[hybrid DFT (HSE06)] GeCu₂O₄ [Fddd], -1% isotropic strain within the (110) plane: out-of-plane strain ε_⊥ for the (110) orientation = 0.763 %
[DFT-LDA] Cd₂Sn₂As₂PSb [C2]: volume = 28 Å³/atom